DFT results

We ran HSE06 hybrid DFT on an indium vacancy in bixbyite In<sub>2</sub>O<sub>3</sub> (charge -2, spin 1/2, on the In site with 6 O at a mean 2.19 Å, about C1 symmetry, nucleus: In with 6 O at 2.11 to 2.24 Å, 2.23 Å from the atom with the most spin) (remark: this charge is never the stable one; the isotropic part lacks core polarization) and found that its isotropic ¹¹⁵In hyperfine coupling a is -142 MHz and its axial ¹¹⁵In hyperfine coupling b (A∥ = a + 2b) is 0.58 MHz.